DFT results

DFT-PBEsol gives a v_In[0] center (next to 4 Te) in triclinic AgIn₂Te₃I [P1] (28-atom simulation cell) an avg. 1NN radial relaxation around the defect (+ outward, − inward) of -0.553 Å and a maximum atomic displacement in the host lattice of 0.902 Å.
HISS+SOC predicts that tetragonal Ca₂LaCu(110) [P4mm] (7.6-Å-thick slab) has an electronic density of states near the Fermi level (within about 0.2 eV) of 0.877 states/eV per atom.
DFT-HSE06 gives tetragonal Pt₃Ag₂(110) [I4/mmm] (3.9-Å-thick slab) a computed band gap of 0.00 eV.
DFT-r2SCAN gives tetragonal CdTe (cadmium telluride) [P4₂/mnm] a lattice constant a of 7.977 Å and a lattice parameter c of 4.667 Å.
SOGGA predicts that rhombohedral PdNi₃(10-10) [R-3m] (4.4-Å-thick slab) has an E_vac − EF of 4.90 eV.
DFT-r2SCAN predicts that the (010) face of monoclinic ZrTe₂ (zirconium ditelluride) [C2/m] (3.9-Å-thick slab) has an electron affinity of 4.53 eV.
DFT-HSE06 gives tetragonal HfTa₅Mo₄(110) [P4/mmm] (4.5-Å-thick slab) a computed band gap of 0.00 eV.
HSE06+D3(BJ) predicts that an atomically thin sheet of triclinic SbP (antimony phosphide) [P-1] (layer count 1) has a computed band gap of 0.00 eV.
DFT-PBEsol gives a v_B[0] center in orthorhombic LaOs₂B₂ [Fddd] (30-atom cell, μi = μi(pure element)) a formation energy of 3.12 eV.
HSE06+D3 predicts that trigonal SnP₂O₆F₂ [P-3] has a mean atomic volume of 13.6 Å³/atom.
HSE06+D3(BJ) predicts that a v_Cl[0] center in monoclinic AlSCl [P2₁/m] (48-atom simulation cell) has a computed width of the largest electronic gap close to EF of 2.254 eV, a computed energy gap between occupied and unoccupied states of 2.254 eV, a total spin magnetic moment of the cell of 1 Bohr magnetons and a largest local spin magnetic moment μ_spin of 0.288 Bohr magnetons.
DFT-r2SCAN gives a (110) film of NbNi2Sn (about 11 Å thick, with Ge for the outermost Sn) an E_vac − EF of 4.62 eV.
r²SCAN+rVV10 predicts that a Mn_Cu center in orthorhombic CuAsSe₂ [Pnma] (x_Mn = 6.25%) (remark: doubtful: the moment doesn't fit the electron count, so bands are partly filled on this k-mesh) has a total spin magnetic moment of the cell of 5 Bohr magnetons and a largest local spin magnetic moment μ_spin of 4.292 Bohr magnetons.
r²SCAN+SOC predicts that the (11-20) surface of Ta2WMoC4 [P3m1] (5.9 Å film) has an electronic density of states near the Fermi level (within about 0.2 eV) of 0.572 states/eV per atom.
DFT-r2SCAN gives Ga substituting for Si (site 2 of 3) in Ru7Ge2Si5 [P4/mmm] (10% Ga) an electronic density of states near the Fermi level (within about 0.4 eV) of 0.163 states/eV per atom.
DFT-HSE06 predicts that hexagonal Ba₄Rh₂AuZn(11-20) [P-6m2] (6.8-Å-thick slab) has an E_vac − EF of 2.50 eV.
DFT-HSE06 gives HfTiNb2Ge2 [I4mm] an electronic density of states near the Fermi level (within about 0.2 eV) of 0.382 states/eV per atom.
PET-OMat-S (machine-learned potential) gives a v_Ge[0] center in cubic SnPtGe [F-43m] (24-atom cell, μi = μi(pure element)) a formation energy of 0.48 eV.
MACE-MPA-0 (machine-learned potential) predicts that monoclinic Sc₄FeTe [C2/c] has a ΔEf of -0.48 eV atom⁻¹.
DFT-PBEsol gives orthorhombic ScNiCu(100) [Cmcm] (5.9-Å-thick slab) a computed band gap of 0.00 eV.
BEEF-vdW predicts that VMoO5 [P4/n] (remark: doubtful) has a ΔEf of -2.20 eV atom⁻¹.
WC predicts that tetragonal Mg₂Cd₃Se₂Te₃(100) [I-4m2] (4.5-Å-thick slab) (remark: doubtful: it includes the strain energy of another functional's geometry) has a surface formation energy of 0.32 J/m².
optPBE-vdW predicts that B substituting for C (next to 3 Mo and 3 Zr) in Zr2Mo2C3 [P-1] (1 in 15) (remark: doubtful: it includes the strain energy of another functional's geometry) has an energy of substitution of 0.39 eV.
DFT-PBEsol gives the (100) surface of InBi [P4/nmm] (12.2 Å film) (remark: doubtful) an electronic density of states near the Fermi level (within about 0.2 eV) of 0.520 states/eV per atom.